According to DFT (PBEsol), the band of the rock of CH3 bonded to N (the 2nd highest in wavenumber of 3 such; 2 modes per cell) at the reacting site before the step O-Hf(C5H5)(NMe2)2* → O-HfH(C5H5)(NMe2)* + MeN=CH2 (earlier: HfCp(NMe2)3 binds at O-H and loses NMe2 as HNMe2) on alpha-cristobalite SiO$_2$ (101) surface carrying 4.9 × 10¹⁴ single silanols/cm² (1.6 nm² cell) (remark: not checked against measurements; rough, from few k-points) has an infrared intensity (per cell, summed over both in-plane directions) of 170 km/mol.

At the r²SCAN with half a core hole level, an O atom (neighbours Ga at 1.86 Å (which has 4 O), Zn at 1.93 Å (4 O), In at 2.11 Å (5 O)) in InGaZnO$_4$ with an amorphous structure (defect-free, quenched sample 8, 1 eV broadening, energy scale calibrated to ZnO's measured peak) (remark: such values missed their lab check; a learned potential made the glass) shows an onset of the O K-edge absorption (where the cross-section reaches 0.25 Mb) of 531.44 eV, a centroid of the O K-edge absorption (over 528 to 548 eV) of 539.15 eV, a peak energy of the O K-edge absorption (1st of 3 peaks) of 533.1 eV, a peak energy of the O K-edge absorption (2nd of 3 peaks) of 536.3 eV and a peak energy of the O K-edge absorption (3rd of 3 peaks) of 545.5 eV.

At the DFT (PBEsol) level, polar orthorhombic (Pca21) HfO2 with Y on 6.25% of the cation sites, Sc on 6.25% of the cation sites and compensating vacancies on 3.12% of the O sites (stress-free, one quasi-random Hf28Y2Sc2O62 cell, single domain, axis 1 the long one and 3 along the polarization as counted from fluorite) (remark: not checked against measurements) shows a piezoelectric constant d33 of -1.6 pm/V, a piezoelectric constant d31 of -1.0 pm/V, a piezoelectric constant d32 of -2.2 pm/V, a piezoelectric constant d15 of -0.6 pm/V, a piezoelectric constant d24 of 8.1 pm/V and a piezoelectric constant d33,f of a clamped film (along c) of -2.66 pm/V.

At the RPBE level, a Cu adatom on Pd(110) (remark: the same calculation in r2SCAN+rVV10 missed its lab check on barriers; the slab's magnetism may be an artefact) shows a hopping diffusion barrier in the easiest direction of 0.337 eV, a hopping diffusion barrier in the second easiest direction of 1.064 eV and a barrier for exchange with a surface atom of 0.469 eV.

According to a collision-limit estimate on r²SCAN-D4//PBE0-D3(BJ), the gas-phase reaction SiH3Br → SiH3 + Br (remark: not checked against measurements) has a log10 of an upper bound on the high-pressure rate constant in s⁻¹ (200 °C) of -24.6, a log10 of an upper bound on the high-pressure rate constant in s⁻¹ (300 °C) of -17.4 and a log10 of an upper bound on the high-pressure rate constant in s⁻¹ (400 °C) of -12.4.

At the DFT (PBEsol) level, a single Si adatom on Ru(0001) (remark: the same calculation in r2SCAN+rVV10 missed its lab check on barriers) shows a hopping diffusion barrier in the easiest direction of 0.343 eV.

At the hybrid DFT (HSE06) level, the V$_\text{Ga}$–N$_\text{As}$ center in ZB GaAs (charge -2, spin 1/2, about C1 symmetry, nucleus: As with 3 Ga at 2.44 to 2.47 Å, with the most spin) (remark: the isotropic part lacks core polarization; in a test radical the isotropic part was over 25% off the all-electron value) shows a principal ⁷⁵As hyperfine value (smallest in size) of 330 MHz, a principal ⁷⁵As hyperfine value (middle in size) of 334 MHz and a principal ⁷⁵As hyperfine value (largest in size) of 656 MHz.

At the PBEsol ΔSCF on r²SCAN+rVV10 geometries level, a surface F atom (bonded to 2 Hf; 0.3 Å below the adsorbate-free surface's top heavy atom; one of 3 alike) beside intact adsorbed SiMe3(NMe2) on fluorinated ($\bar{1}$11) facet of m-HfO$_2$ (θ_F = 18.3 nm⁻²) (coverage 0.76 per nm²) (remark: its lab check passed, but had no case like this; the surface is metastable, as it has a lower form; a bond of the surface opens) shows a core-level F 1s binding energy (from the vacuum level of the adsorbate-free surface, calibrated to one measured line) of 692.51 eV.

According to ωB97X-D3(BJ), gas-phase ligand exchange between Nb(CH$_3$)$_3$Cl$_2$ and AlH$_3$ to form NbH(CH$_3$)$_2$Cl$_2$ and AlH$_2$(CH$_3$) has a Nb-H distance (new bond in the first product) of 1.72 Å, a Nb-H Mayer bond order (new bond in the first product) of 0.97, a Hirshfeld charge on the Nb in the first product of 0.74 e, a Al-C distance (new bond in the second product) of 1.95 Å, a Al-C Mayer bond order (new bond in the second product) of 1.07 and a Hirshfeld charge on the Al in the second product of 0.52 e.

According to DFT (r2SCAN), a freestanding [110]-oriented nanowire, 0.76 nm in diameter, of Al (Fm$\bar{3}$m, no. 225) (8 atoms per repeat) has a mean change in bond length on relaxing from the ideal cut of -0.2 % and a largest distance between nuclei across the wire of 6.2 Å.

According to DFT (PBEsol), the Pb impurity on the (100) surface of Cu (Fm$\bar{3}$m, no. 225) (unreconstructed, with the step along [011], on the vicinal (9 -1 1) surface with terraces 11.4 Å wide, one Pb per 7.6 Å of step, with Pb as an adatom on the terrace) has a height above the unrelaxed terrace of 1.97 Å and a shortest Pb-Cu distance of 2.69 Å.

According to PBEsol (partly with r²SCAN force constants) + T-matrix and Boltzmann transport, N$_\text{Si}$ in diamond cubic Si (Fd$\bar{3}$m, no. 227) (neutral, 1 unpaired electron, N relaxed off the site, 1e20 defects/cm³) (remark: the same calculation in r2SCAN missed its lab check; leaves out scattering by the defect's spin or reorientation; from a small supercell, whose images affect the defect strongly; sensitive to a small gap between the defect's levels) has a reduction of the lattice thermal conductivity at 300 K of 48 % and an added thermal resistivity at 300 K of 7.0 m K/kW.

At the DD-RSH-CAM level, Fe$_\text{Ge}$ in zincblende GeSi shows a distance from the Fe atom to its nearest neighbour, Si (charge 0) of 2.42 Å, a displacement of the Fe atom from the lattice site (charge 0) of 0.07 Å, a distance from the Fe atom to its nearest neighbour, Si (charge -1) of 2.40 Å, a displacement of the Fe atom from the lattice site (charge -1) of 0.04 Å, a distance from the Fe atom to its nearest neighbour, Si (charge -2) of 2.38 Å and a displacement of the Fe atom from the lattice site (charge -2) of 0.06 Å.

According to r²SCAN-D4//PBE0-D3(BJ), the gas-phase reaction Si(iPr)Cl3 → SiHCl3 + propene (remark: not checked against measurements) has an activation enthalpy at 298 K (one step) of 324.5 kJ/mol.

At the ωB97M-V//ωB97X-D3(BJ) level, dissociative electron attachment to gas-phase GaHI yielding GaH⁻ + I (remark: not checked against measurements) shows a thermochemical threshold energy at 0 K of 1.52 eV.

At the PBE0-D3(BJ)//ωB97X-D3(BJ) level, dissociative electron attachment to gas-phase ZrI$_3$ yielding I⁻ and ZrI$_2$ (remark: not checked against measurements) shows a thermochemical threshold energy at 0 K of 0.75 eV.